First-principles data

Within r2SCAN+rVV10, orthorhombic TlCuSe4 (thallium copper selenide) [P2_12_12_1, No. 19] (temperature: 300) is found to have a κ_ph ∥ c (300 K, BTE, r2SCAN) of 0.24 W/mK.
rhombohedral chlorotrifluorosilane [R3m, No. 160] was studied in r2SCAN+rVV10, where its E_form equals -2.9 eV/atom.
Within Meep, on r2SCAN with the gap of HSE06, rhombohedral Ba4MgSnNb2O12 [R-3m, No. 166] is found to have an ER of the wire-grid polarizer (WGP) at 193 nm of 38.0 dB and a transmission of the wire grid at 193 nm of 25 %.
orthorhombic BaNi3P7 (barium nickel phosphide) [Imm2, No. 44] was studied in DFT (r2SCAN), where its density equals 4.19 g/cc, its decomposition energy (negative if stable) equals 282 meV atom⁻¹, its cohesive energy E_c equals 3.94 eV/atom and its electronic DOS g(E_F) equals 0.30 per eV per atom.
Within DFT (r2SCAN), triclinic Sr2Zr7O16 (strontium zirconium oxide) [P-1, No. 2] is found to have a net magnetization of 0.0 μ_B/atom.
The (1-11) face of triclinic MgNi3O7 (magnesium nickel oxide) [P-1, No. 2] (no spin) was studied in DFT (r2SCAN) (remark: may be polar), where its surface energy σ equals 1.1 J m-2.
Within hybrid DFT (HSE06), HgBeTe2 [Pna21] (carriers: both) is found to have a minimum eigenvalue of the electron effective mass tensor at the HSE06 level of 0.18 m_e, a HSE06 electron effective mass along the heaviest direction of 1.22 m_e, a conduction-band DOS effective mass from HSE06 of 0.40 m_e, an assured m*_DOS,e (HSE06) of 0.40 m_e, a HSE06 conduction-band complexity factor of 1.4 and an assured electron complexity factor (HSE06) of 1.4.
the rhombohedral ordered Ba0.5Ca0.5CdSnP2(01-18) surface [R3m, No. 160] was studied in DFT (r2SCAN), where its surface energy σ equals 0.4 J m-2.
tetragonal Gd2Y2O4TeF2 [I4/mmm, No. 139] (gap: HSE06, wavelength: 193, period: 100, width: 30, height: 150) was studied in r2SCAN with the gap of HSE06, with independent particles, where its real part of the film's complex refractive index at 193 nm equals 2.16 and its extinction coefficient k of the film at 193 nm equals 1.15.
rhombohedral CaCd(CN2)2 [R-3m, No. 166] was studied in hybrid DFT (HSE06), where its theoretical smallest direct gap equals 4.34 eV, its density equals 3.46 g/cc and its decomposition energy (negative if stable) equals 52 meV atom⁻¹.
Within hybrid DFT (HSE06), monoclinic CaAl2TiN4 (calcium aluminum titanium nitride) [Pc, No. 7] is found to have an E_form of -1.4 eV/atom.
cubic LuCu3O3 (lutetium copper oxide) [Im-3, No. 204] was studied in r2SCANh, where its theoretical E_g equals 1.9 eV.
Within DFT (r2SCAN), Li2Pt3 [R-3m] is found to have an E_form of -0.5 eV/atom.
Within r2SCAN with the coupling to phonons, B5CN4 [Immm] (spin-orbit: if heavy) is found to have a Sommerfeld constant from r2SCAN with any spin-orbit coupling correction included of 1.44 mJ/(mol K²).
Within r2SCAN+rVV10, tetragonal ordered Hg0.25Cd0.25Zn0.5S [I-42m, No. 121] is found to have a volume per atom of 22 Å³ per atom.
Within DFT (PBEsol), the (20-21) face of hexagonal W2Mo2C3 (tungsten molybdenum carbide) [P6_3/mmc, No. 194] is found to have a surface energy σ of 3.4 J m-2.
trigonal AgScP2S6 [P-31c, No. 163] was studied in r2SCAN+rVV10, where its net magnetization equals 0.0 μ_B/atom.
Within DFT (r2SCAN), Fe3Co2 [R-3m] is found to have a net magnetization of 2.4 μ_B/atom.
Within r2SCAN+U+rVV10, monoclinic VBrF2 [C2/m, No. 12] is found to have a modulus of elasticity in shear of 20 GPa and an E of 50 GPa.
LaYTi2O5S2 [I4mm] (gap: HSE06, wavelength: 589, thickness: 500) was studied in DFT (r2SCAN), where its theoretical Kane energy E_P of the lowest direct interband transition equals 0.01 eV.
Within hybrid DFT (HSE06), cubic VIrGe (vanadium iridium germanide) [F-43m, No. 216] is found to have an E_form of -0.6 eV/atom.
The (130) surface of TiSnO3 [I4/m] was studied in DFT (r2SCAN), where its surface energy σ equals 0.3 J m-2.
tetragonal ordered ZnSe0.5S0.5 [P-4m2, No. 115] was studied in DFT (r2SCAN), where its density equals 4.76 g/cc, its decomposition energy (negative if stable) equals 10 meV atom⁻¹ and its cohesive energy E_c equals 3.01 eV/atom.
Within DFT (r2SCAN), hexagonal NaBC [P6_3/mmc, No. 194] (temperature: 300) is found to have a κ_ph ∥ c (300 K, BTE, r2SCAN) of 26.55 W/mK and a r2SCAN gain in phonon thermal conductivity at 300 K with all elements monoisotopic of 11.9 %.